First-principles data

Formula & Symmetry & Functional & Result \\
\hline
C17H13BF4N2O3 & P-1, No. 2 & r2SCAN+rVV10 & theoretical minimum vertical gap between the valence and conduction bands 1.98 eV \\
KLiMgCl4 & P21/m, No. 11 & HSE06 hybrid DFT & theoretical minimum vertical gap between the valence and conduction bands 6.32 eV; theoretical fundamental gap including spin–orbit effects 6.30 eV \\
Sc2Hf2C3 & C2/m, No. 12 & r2SCAN meta-GGA & Hf NQCC (absolute value) 2335 MHz; highest Hf NQR frequency 500 MHz \\
Rb2KBP2 & C2/c & r2SCAN+rVV10 & theoretical band gap 1.92 eV \\
SrCeZn4 & Imm2, No. 44 & r2SCAN meta-GGA & Sr 4d projected DOS at the Fermi level (states/eV per Sr atom) 0.78; Ce 5d projected DOS at the Fermi level (states/eV per Ce atom) 1.32; Ce 4f projected DOS at the Fermi level (states/eV per Ce atom) 0.70; Zn 3d projected DOS at the Fermi level (states/eV per Zn atom) 0.008 \\
Li2ScPuO6 & R3, No. 146 & r2SCAN+U & average Bader volume of Li 3.1 Å3; average Bader volume of Sc 8.4 Å3; average Bader volume of Pu 12.8 Å3; average Bader volume of O 14.1 Å3 \\
BaPd12Ge6 & R-3m, No. 166 & r2SCAN meta-GGA & E_f -0.53 eV/atom \\
Pu2F5 & C2/c, No. 15 & r2SCAN meta-GGA & modulus of elasticity in shear 37.7 GPa; E-modulus 99.3 GPa; lateral contraction ratio ν 0.32; density 9.41 g/cm³; bulk modulus (K) 89.0 GPa; universal elastic anisotropy (AU) 0.35 \\
BaMg2Zn4Al & R-3m & r2SCAN meta-GGA & width of the hyperbolic region 0.00 eV; average interband dielectric loss factor ε″ over the 800–2500 nm band 38 \\
Pt2GaSi & Pmmn, No. 59 & r2SCAN meta-GGA & E_f -0.69 eV/atom \\
K2Pb2S3 & I213, No. 199 & r2SCAN+rVV10 & shortest Pb–S distance 2.70 Å; shortest K–S distance 3.07 Å \\
BaSiF6 (barium fluosilicate) & R-3m, No. 166 & r2SCAN meta-GGA & conduction-band effective mass 0.51 mₑ \\
AuMo6Se6 & C2/m & r2SCAN+rVV10 & ρλ along the worst axis 199 ×10⁻¹⁶ Ω m² \\
Ba3Pd2Pt7 & R-3m & r2SCAN meta-GGA & zz component of the Pd electric-field-gradient tensor in its principal axis system -7.30 ×10²¹ V/m²; EFG asymmetry parameter η at the Pd site 0.00; Pd NQCC (absolute value) 117 MHz; highest Pd NQR frequency 35.0 MHz \\
La3Rh8Pd & R-3m, No. 166 & r2SCAN meta-GGA & absorption cross section per particle volume (C_abs/V) for a small sphere immersed in water, 400 to 700 nm 13 μm²/μm³; absorption cross section per particle volume (C_abs/V) for a small sphere immersed in water, 700 to 1350 nm 3.3 μm²/μm³ \\
PrDyYb2S6 & P21/m, No. 11 & r2SCAN+rVV10 & average Bader volume of Pr 19.1 Å3; average Bader volume of Dy 15.6 Å3; average Bader volume of Yb 14.4 Å3; average Bader volume of S 27.8 Å3 \\